Simulation summary

Compound; Symmetry; Case; Method; Remark; Result
SbO2F; Cc; conduction electrons; HSE06 + spin-orbit coupling; -; "highest power factor normalised by the relaxation time at room temperature 2.8 ×10¹⁰ W/(m K² s); highest power factor normalised by the relaxation time at 600 K 7.9 ×10¹⁰ W/(m K² s); highest power factor normalised by the relaxation time at 900 K 14 ×10¹⁰ W/(m K² s)"
InP5; Pmc21; conduction electrons; r2SCAN + spin-orbit coupling; The undoped crystal's own electrons and holes change the coefficient by 10 μV/K or more up to 10¹⁸ per cm³ at 600 K and up to 10¹⁹ at 900 K, and the second set's often at heavier doping and lower temperature too. Those values hang on the gap, and on giving electrons and holes the same relaxation time. r2SCAN usually makes a gap too narrow. HSE06 gives these bands a gap of 0.90 eV; peak τ-scaled power factor σS²/τ at room temperature under the constraint abs(S) ≥ 100 μV K⁻¹ 5.5 ×10¹⁰ W/(m K² s)
ordered Ba0.5Sr0.5CrO4; R-3; hole transport; HSE06 + spin-orbit coupling; -; "highest power factor normalised by the relaxation time at room temperature 20 ×10¹⁰ W/(m K² s); highest power factor normalised by the relaxation time at 600 K 22 ×10¹⁰ W/(m K² s); highest power factor normalised by the relaxation time at 900 K 20 ×10¹⁰ W/(m K² s)"
MgAl2Se4; I-4; electrons; r2SCAN + spin-orbit coupling; -; "peak τ-scaled power factor σS²/τ at room temperature under the constraint abs(S) ≥ 100 μV K⁻¹ 5.5 ×10¹⁰ W/(m K² s); peak τ-scaled power factor σS²/τ at 600 K under the constraint abs(S) ≥ 100 μV K⁻¹ 26 ×10¹⁰ W/(m K² s)"
NaPdPS4; I4/mcm; hole transport; HSE06 + spin-orbit coupling; -; "highest power factor normalised by the relaxation time at room temperature 4.9 ×10¹⁰ W/(m K² s); highest power factor normalised by the relaxation time at 600 K 15 ×10¹⁰ W/(m K² s); highest power factor normalised by the relaxation time at 900 K 25 ×10¹⁰ W/(m K² s)"
ZnIn2SnP4; I-42m; conduction electrons; HSE06 + spin-orbit coupling; -; "peak τ-scaled power factor σS²/τ at room temperature under the constraint abs(S) ≥ 100 μV K⁻¹ 1.2 ×10¹⁰ W/(m K² s); peak τ-scaled power factor σS²/τ at 600 K under the constraint abs(S) ≥ 100 μV K⁻¹ 5.4 ×10¹⁰ W/(m K² s)"
Zn4Te3Se; P-43m; holes; r2SCAN + spin-orbit coupling; -; "highest power factor normalised by the relaxation time at room temperature 5.8 ×10¹⁰ W/(m K² s); highest power factor normalised by the relaxation time at 600 K 17 ×10¹⁰ W/(m K² s); highest power factor normalised by the relaxation time at 900 K 35 ×10¹⁰ W/(m K² s)"
Sr5Te4S; I4/mmm; electrons; HSE06 + spin-orbit coupling; -; "highest power factor normalised by the relaxation time at room temperature 9.3 ×10¹⁰ W/(m K² s); highest power factor normalised by the relaxation time at 600 K 26 ×10¹⁰ W/(m K² s); highest power factor normalised by the relaxation time at 900 K 46 ×10¹⁰ W/(m K² s)"
3R-WS2; -; hole transport; r2SCAN + spin-orbit coupling; The undoped crystal's own electrons and holes change the coefficient by 10 μV/K or more up to 10¹⁸ per cm³ at 900 K, and the second set's often at heavier doping and lower temperature too. Those values hang on the gap, and on giving electrons and holes the same relaxation time. r2SCAN usually makes a gap too narrow. HSE06 gives these bands a gap of 1.45 eV; "peak τ-scaled power factor σS²/τ at room temperature under the constraint abs(S) ≥ 100 μV K⁻¹ 3.4 ×10¹⁰ W/(m K² s); peak τ-scaled power factor σS²/τ at 600 K under the constraint abs(S) ≥ 100 μV K⁻¹ 9.6 ×10¹⁰ W/(m K² s); peak τ-scaled power factor σS²/τ at 900 K under the constraint abs(S) ≥ 100 μV K⁻¹ 22 ×10¹⁰ W/(m K² s)"
ZnGa2Te3Se; P1; conduction electrons; r2SCAN + spin-orbit coupling; -; "highest power factor normalised by the relaxation time at room temperature 7.9 ×10¹⁰ W/(m K² s); highest power factor normalised by the relaxation time at 600 K 28 ×10¹⁰ W/(m K² s); highest power factor normalised by the relaxation time at 900 K 51 ×10¹⁰ W/(m K² s)"
C4H6N11NaO2; C2/c; hole transport; r2SCAN + spin-orbit coupling; -; "highest power factor normalised by the relaxation time at room temperature 5.6 ×10¹⁰ W/(m K² s); highest power factor normalised by the relaxation time at 600 K 8.9 ×10¹⁰ W/(m K² s); highest power factor normalised by the relaxation time at 900 K 10 ×10¹⁰ W/(m K² s)"
ZrPN3; C2/c; conduction electrons; r2SCAN + spin-orbit coupling; -; "highest power factor normalised by the relaxation time at room temperature 14 ×10¹⁰ W/(m K² s); highest power factor normalised by the relaxation time at 600 K 26 ×10¹⁰ W/(m K² s); highest power factor normalised by the relaxation time at 900 K 34 ×10¹⁰ W/(m K² s)"